First-principles data

crystal, symmetry, system, theory, remark, result
B2FeMn, -, "thin film exposing the (100) face, thickness ≈ 7 Å, indices referred to the ordered cell, Os substituted for the outermost Fe", PBEsol, -, density of states within about 0.2 eV of the Fermi energy 0.452 states/eV per atom; spin polarization near the Fermi level -55.53 %; largest single-site spin moment (m_max) 2.549 Bohr magnetons
Al4As4InSb, Imm2, "Zn substitutional on Al (Zn_Al) (site 2 of 4), 1 in every 12 substituted", PBE, doubtful: it includes the strain energy of another functional's geometry, energy of substitution 0.8 eV
MgZnHf2O6, R3, "neutral Mg vacancy, 40-atom cell", MS2, -, net μ_spin per cell 2 Bohr magnetons; largest single-site spin moment (m_max) 0.359 Bohr magnetons
As3Ga4N, P-43m, -, PBEsol, -, G_Hill 43.82 GPa; Hill-averaged Young's modulus 112.0 GPa; formation energy referenced to the F-43m phases of GaAs and GaN 200.6 meV atom⁻¹; isotropic Poisson ratio (VRH) 0.278; Vickers hardness (empirical model) 6.616 GPa; aggregate compressional wave velocity V_P 5.068 km/s
S2Sb3Sc3SeTe6, -, nanosheet, PBEsol, -, mean NN distance 2.826 Å; height difference Δz between the highest and lowest atoms 6.738 Å; lattice parameter along the a axis 6.973 Å; mean interatomic distance between selenium and its 6 nearest neighbouring atoms 2.912 Å; mean interatomic distance between sulfur and its 6 nearest neighbouring atoms 2.852 Å
SnSi4C5, P3m1, "neutral F interstitial, 30-atom cell", PBEsol, -, calculated widest DOS gap near the Fermi level E_F 1.197 eV; calculated occupied-unoccupied gap 0.000 eV
La2YScO6, R3, -, PW91, doubtful, hole effective mass (harmonic mean over directions) 2.101 m_e
InN, -, "thin film exposing the (11-20) face, around 7 angstroms thick, outermost indium swapped out for scandium", PBE, -, ionization potential 3.8 eV
HfS4V, P2/m, "nanosheet, 4-layer", PBE+D3(BJ), -, density of states within about 0.2 eV of the Fermi energy 0.450 states/eV per atom; spin polarization near the Fermi level 87.78 %; largest single-site spin moment (m_max) 1.041 Bohr magnetons
GaSb, -, "thin film exposing the (110) face, around 9 angstroms thick, outermost antimony swapped out for phosphorus", LDA, -, ionization potential 5.1 eV
PtS2Se2Sn, -, nanosheet, WC, -, EA 4.7 eV
GeIrPtSi, Pmc2_1, -, optB86b-vdW, -, calculated E_gap 0.0 eV